Computed values

| Formula | Symmetry | Functional | Width of the transparency window above the lowest plasmon [eV] | Width of the photon-energy range with indefinite permittivity [eV] | C* (CIE L*C*h) | Lightness L* | Color coordinate a* | CIE 1976 colour parameter b* |
|---|---|---|---|---|---|---|---|---|
| NbC | P63/mmc | r2SCAN meta-GGA | 0.00 | 0.00 | 15 | 71 | 14 | -3 |